DFT results

Calculations on InAl2GaMg2O8 in Cm with LAK (remark: doubtful: it includes the strain energy of another functional's geometry) yield an energy of mixing from Mg2GaAl3O8 and Mg2GaIn3O8 in the R3m structure of 49.11 meV/atom.
Calculations on In2AlGaMg2O8 in Cm with LAK (remark: doubtful: it includes the strain energy of another functional's geometry) yield an energy of mixing from Mg2GaAl3O8 and Mg2GaIn3O8 in the R3m structure of 47.17 meV/atom.